First-principles data

At the PBEsol level, InCuCa₂O₃S in P4/nmm shows an enthalpy of formation of -1.84 eV/atom.

According to HSE06, monoclinic nickel tungstate (biaxially strained by +1% in the (010) plane) has a net magnetic moment μ of 0.33 μB per atom.

At the PET-OMat-S (machine-learned potential) level, FeMn₃Hf₂ in R3̄m shows a wavenumber of the lowest-lying optical phonon at the Brillouin zone centre (negative if imaginary) of 133.5 cm⁻¹.

According to MS-PBEl, Co₂TiB₄ in Immm (remark: doubtful: it includes the strain energy of another functional's geometry) has an enthalpy of formation of -0.59 eV/atom.

According to B3LYP, PtTiS₂Se₂ in P3̄m1 (biaxially strained by -0.75% in the (112̄0) plane) has a calculated Eg (direct) of 0.707 eV.

According to HSE06, H₄MnO₂F₂ in C2/m (at the lattice parameters of H₄CuO₂F₂) has a calculated energy band gap of 4.52 eV.

According to HSE06, Pd₁₂WMg₃ in P4/mmm has a DOS within ~0.4 eV of EF of 0.443 states/eV per atom.

At the rev-vdW-DF2 level, Ba2CuAg3O4 in C2/m (+2.4% biaxial strain in the (001) plane) shows a calculated energy band gap of 1.56 eV.

At the PET-OMat-S (machine-learned potential) level, LuIn2BiTe4 in P2/m shows an enthalpy of formation of -0.59 eV/atom.

According to MACE-MPA-0 (machine-learned potential), SrSi4O9 in C2 has an enthalpy of formation of -2.97 eV/atom.

At the PBEsol level, Mn₄PbSe₂Te₃ in I4̄m2 shows a DOS within ~0.2 eV of EF of 0.431 states/eV per atom, a DOS spin polarization near EF of -35.86 % and a max. atomic spin moment ms of 4.260 Bohr magnetons.

According to HSE06+D3, H3Se2 in P1 has a calculated energy band gap of 3.89 eV.

In the lab, CdV2O6 (C2/m) shows a density of 4280 kg/m³. At the r²SCAN level, CdV2O6 in P-31m shows a ρ of 5.090 g/cm³, an average distance from each atom to its closest neighbor of 1.914 Å, a unit-cell parameter a of 4.928 Å, a lattice parameter c of 4.813 Å and a Cd-site bond length averaged over the 6 nearest neighbours of 2.297 Å.

At the r²SCAN level, CuCoAlIr in P3m1 shows an enthalpy of formation of -0.07 eV/atom.

According to BEEF-vdW, Sn3Pt2Te10 in P-3m1 (remark: doubtful: it includes the strain energy of another functional's geometry) has an enthalpy of formation of -0.18 eV/atom.

At the PBEsol+DMFT level, VCo in Pm3̄m (uniaxially strained by -1% along [110]) shows a calculated energy band gap of 0.00 eV.